| Compound | Space group | System | Theory | Remark | Result |
|---|---|---|---|---|---|
| Cu (copper) | Fm-3m | cleavage through a sheet of In on Cu sites in the (111) plane, 18.09 In atoms/nm² (1 per primitive in-plane cell), charge-neutral supercell, cleaved between atomic layers 2.06 Å apart | DFT (r2SCAN) | not checked against measurements | ideal work of separation to form two relaxed surfaces 1.167 J m⁻² |
| NaCl (table salt) | Fm-3m | cleavage on the (210) plane, cleaved with a step, in-plane cell dimensions 5.60 × 12.52 Å | DFT (r2SCAN) | not checked against measurements | relaxed work of separation W_sep for the lowest-energy structure found with r2SCAN (both surfaces combined) 0.591 J m⁻² |
| BeSe (beryllium selenide) | F-43m | cleavage on the (111) plane, cleavage between adjacent Be and Se planes spaced 2.24 Å apart | r²SCAN+rVV10 on r²SCAN geometries | not checked against measurements; may depend on the slab's thickness | relaxed work of separation W_sep in the 1×1 surface cell (both surfaces combined) 3.76 J m⁻²; rigid decohesion energy (sum over both surfaces, no relaxation) 4.00 J m⁻² |
| AlSb (aluminium antimonide) | F-43m | cleavage on the (100) plane, cleaved with a step, in-plane cell dimensions 6.18 × 6.18 Å | r²SCAN+rVV10 on r²SCAN geometries | not checked against measurements; the clean faces are a reconstruction, which may need heat to form; may depend on the slab's thickness | relaxed work of separation W_sep for the lowest-energy structure found with r2SCAN (both surfaces combined) 1.963 J m⁻² |